| crystal | space group | system | theory | result |
|---|---|---|---|---|
| AlN2Y | P3m1, trigonal | - | DFT-PBEsol | static dielectric constant 12.4 |
| Cd3S3SeZn | P3m1, trigonal | at a pressure of 1 GPa | DFT-PBEsol | lowest optical phonon at the zone centre (negative if imaginary) 31.20 cm⁻¹ |